DFT results

divanadium pentoxide (Cc); r²SCAN+U; magnetic moment per atom: 0.00 μB/atom
Ge2 Te3 (P-31m), (0001) slab; DFT (r2SCAN); surface energy: 0.06 J/m2
phosphoryl nitride (I-43m); DFT (r2SCAN); mass density: 1.85 g/cm3; energy relative to the most stable decomposition products: 17 meV/atom; cohesive energy Ec: 4.94 eV per atom
Ga1 Ge2 Sb1 Te6 (P-31c); r²SCAN+rVV10; mass density: 5.90 g/cm3; energy relative to the most stable decomposition products: 30 meV/atom; cohesive energy Ec: 3.03 eV per atom